## trigonal N$_{3}$Nb$_{2}$Ti [P-3m1]
GGA-PBEsol results
density: 7.574 g/cm³
mean distance to the nearest neighbour: 2.148 Å
lattice constant a: 3.034 Å
lattice constant c: 7.585 Å
mean distance from the Ti site to its 6 nearest neighbours: 2.113 Å

## monoclinic N$_{4}$O$_{4}$SbTa$_{3}$ [Cm]
r²SCAN results
density: 7.978 g/cm³
mean distance to the nearest neighbour: 1.944 Å
lattice constant a: 13.14 Å
lattice constant b: 3.846 Å
lattice constant c: 6.783 Å
β of the conventional cell: 107.7 °

## rhombohedral F$_{3}$HgSr [R3c]
GGA-PBEsol results
density: 6.106 g/cm³
mean distance to the nearest neighbour: 2.424 Å
lattice constant a: 6.315 Å
lattice constant c: 16.31 Å
mean distance from the Sr site to its 6 nearest neighbours: 2.419 Å

## cubic Cs$_{2}$I$_{6}$KSc [Fm-3m]
r²SCAN results
density: 3.845 g/cm³
mean distance to the nearest neighbour: 3.232 Å
lattice constant a: 12.43 Å
mean distance from the Sc site to its 6 nearest neighbours: 2.885 Å

## monoclinic AlLaSe$_{8}$Ta$_{2}$ [C2]
r²SCAN results
density: 6.070 g/cm³
mean distance to the nearest neighbour: 2.514 Å
lattice constant a: 8.144 Å
lattice constant b: 14.70 Å
lattice constant c: 6.298 Å
β of the conventional cell: 122.7 °

## trigonal C$_{4}$Si$_{2}$Ti$_{3}$V$_{3}$ [P3m1]
GGA-PBEsol results
density: 5.057 g/cm³
mean distance to the nearest neighbour: 2.145 Å
lattice constant a: 2.979 Å
lattice constant c: 17.12 Å
mean distance from the V site to its first shell of neighbours: 2.052 Å

## Pb2CGe [P3m1]
GGA-PBEsol results
density: 8.439 g/cm³
mean distance to the nearest neighbour: 2.445 Å
lattice constant a: 4.038 Å
lattice constant c: 13.90 Å
mean distance from the Pb site to its first shell of neighbours: 2.479 Å

## orthorhombic magnesium aluminate [Imma]
GGA-PBEsol results
density: 3.614 g/cm³
mean distance to the nearest neighbour: 1.847 Å
lattice constant a: 5.661 Å
lattice constant b: 5.730 Å
lattice constant c: 8.061 Å
mean distance from the Al site to its first shell of neighbours: 1.884 Å
experiment: MgAl2O4 (spinel, Fd-3m): density 3.58 g/cm³ (transparent ceramic)

## cubic O$_{6}$Sr$_{2}$TiZr [Fm-3m]
GGA-PBEsol results
density: 5.292 g/cm³
mean distance to the nearest neighbour: 2.135 Å
lattice constant a: 8.016 Å
mean distance from the Sr site to its 4 nearest neighbours: 2.835 Å

## hexagonal Hg$_{3}$Li [P6$_{3}$/mmc]
GGA-PBE results
density: 11.30 g/cm³
mean distance to the nearest neighbour: 3.021 Å
lattice constant a: 6.557 Å
lattice constant c: 4.804 Å
mean distance from the Li site to its 12 nearest neighbours: 3.150 Å
experiment: a = 6.253, c = 4.804 Å (Ni3Sn type, hexagonal)

## β-cristobalite silica [Fd-3m], +1.2% uniaxial strain along [001]
r²SCAN results
density: 1.963 g/cm³
mean distance to the nearest neighbour: 1.604 Å
shortest distance from Si to its first shell of neighbours: 1.604 Å
longest distance from Si to its first shell of neighbours: 1.604 Å
mean transverse strain: -0.486 %
experiment: unstrained SiO2 (β-cristobalite, Fd-3m): density 2.21 g/cm³

## cubic C$_{3}$GePb$_{4}$ [P-43m]
GGA-PBE results
density: 8.644 g/cm³
mean distance to the nearest neighbour: 2.421 Å
lattice constant a: 5.647 Å
mean distance from the Pb site to its 4 nearest neighbours: 2.450 Å